Within r²SCAN+rVV10, In2GeTe4 (space group P1) is found to have an E_form of -0.30 eV/atom.

LiMgGeOsO6 (space group Pnn2) was studied in DFT (r2SCAN), where its density equals 6.42 g cm⁻³ and its cohesive energy of the solid equals 5.12 eV/atom.

Within r²SCAN+U, BaCr2RuO6 (space group P312) is found to have an average volume per atom of 12.9 Å³/atom.

AuSiNS (space group Pc) was studied in r²SCAN+rVV10, where its net magnetic moment μ equals 0.00 μ_B/atom.

Ba2Ni3 (space group P-3m1) was studied in DFT (r2SCAN), where its theoretical E_g equals 0.00 eV.

Within DFT (r2SCAN), InW2N5 (space group Cmcm) is found to have a net magnetic moment μ of 0.00 μ_B/atom.

BaSr5TiRu3TaO18 (space group R3) was studied in DFT (r2SCAN), where its E_form equals -2.58 eV/atom.

Within DFT (r2SCAN), Fe6TeO12 (space group R-3) is found to have an E_form of -1.48 eV/atom.

Nb3V2Te4 (space group P2/m) was studied in DFT (r2SCAN), where its E_form equals -0.44 eV/atom.

Zn7Be7Se10S4 (space group Cc) was studied in hybrid DFT (HSE06), where its theoretical E_g equals 3.64 eV.

GaSe(5 0 2) (space group P4_2/ncm) was studied in r²SCAN+rVV10, where its E_surf equals 0.59 J m-2.

Within DFT (r2SCAN), BaYCuO3 (space group Pbcm) is found to have an average volume per atom of 17.8 Å³/atom.

YMnNiGe2 (space group P4/nmm) was studied in DFT (r2SCAN), where its spin-spiral stabilization energy relative to the most stable collinear configuration equals 0.0 meV per magnetic atom, its spin-spiral twist rate q equals 0 ° per nm, its spin-spiral turn angle between the closest neighbors that turn, measured from collinear alignment equals 0.00 degrees and its proportion of the spin-twist energy penalty cancelled by competing interactions equals 40 %.

Within r²SCAN+U, Cr2SiO4 (space group P4_2/mcm) is found to have a net magnetic moment μ of 0.00 μ_B/atom.

Within hybrid DFT (HSE06), Cs3Cd2VSe6 (space group C2/c) is found to have a theoretical E_g of 1.73 eV.

Within hybrid DFT (HSE06), α-PbO2-type ZnF2 is found to have a theoretical minimum direct band gap of 6.30 eV. When ZnF2 (P42/mnm) is measured, the band gap is 7.0 eV.

Hf3TiN5 (space group C2/m) was studied in DFT (r2SCAN), where its average volume per atom equals 12.2 Å³/atom.

BaAlO2(O2) (space group P1) was studied in DFT (r2SCAN), where its energy gain of the FM state over the most stable alternative spin configuration equals -7 meV per magnetic atom.

Within DFT (r2SCAN), Ta7Si (space group Cmcm) is found to have a theoretical E_g of 0.00 eV.

Ga7Ge2 (space group Cmce) was studied in DFT (r2SCAN), where its E_form equals 0.08 eV/atom.

ordered NiSb0.5P0.5 (space group Pnma) was studied in r²SCAN+rVV10, where its density equals 7.66 g cm⁻³, its energy relative to competing phases equals 43 meV per atom, its cohesive energy of the solid equals 4.40 eV/atom and its density of states at the Fermi level equals 0.49 per eV per atom.

Na4Li2Co2O5 (space group P42/mnm) was studied in hybrid DFT (HSE06), where its net magnetic moment μ equals 0.00 μ_B/atom.

BiNbO3(O2) (space group P2_1/c) was studied in r²SCAN+rVV10, where its net magnetic moment μ equals 0.00 μ_B/atom.

SrTa3O4 (space group C2/m) was studied in DFT (r2SCAN), where its density equals 9.98 g cm⁻³, its energy relative to competing phases equals 59 meV per atom, its cohesive energy of the solid equals 7.14 eV/atom and its density of states at the Fermi level equals 0.33 per eV per atom.

Within DFT (r2SCAN), Ta4N5 (space group I4/m) is found to have an E_form of -1.27 eV/atom.

Within DFT (r2SCAN), KAlSi (space group P4/nmm) is found to have an average volume per atom of 24.9 Å³/atom.

Within r²SCAN+rVV10, RhZn3Sb3 (space group C2/m) is found to have a density of 7.39 g cm⁻³, an energy relative to competing phases of 84 meV per atom, a cohesive energy of the solid of 2.93 eV/atom and a density of states at the Fermi level of 0.27 per eV per atom.

Within r²SCAN+rVV10, the (110) surface of Ti2MnNiSi2 (space group Pmn21) is found to have a vacuum work function of 4.15 eV.

Within DFT (r2SCAN), Co4RhGa8 (space group P4/mmm) is found to have an E_form of -0.27 eV/atom.

Within DFT (r2SCAN), Mg2Ga2O5 (space group P2/m) is found to have an average volume per atom of 9.9 Å³/atom.

Within DFT (r2SCAN), TiTaCr (space group C2) is found to have a theoretical E_g of 0.00 eV.

Within AFQMC on the volume (against r²SCAN), MgWN2 (space group P6_3/mmc) is found to have a ΔV/V (AFQMC − DFT) of -0.2 %.